| Crystal | System | Functional | Remark | Quadrupolar coupling constant CQ of ¹¹⁵In [MHz] | Local spin population from Voronoi analysis [electrons] |
|---|---|---|---|---|---|
| bixbyite In2O3 | N_O-V_In, charge +1, spin 1/2, on the In site with 6 O at a mean 2.19 Å, about C1 symmetry, nucleus: In with 6 O at 2.11 to 2.39 Å, 3.55 Å from the atom with the most spin | r²SCAN on HSE06 geometries | this charge is never the stable one | 258 | 0.003 |